First-principles data

Task: estimate the r2SCAN result for the (110) surface of CuBe2 [Fd-3m].
Answer: surface formation energy 2.4 J/m^2

Task: estimate the r2SCAN result for YAg2In [Fm-3m].
Answer: calculated Eg 0.0 eV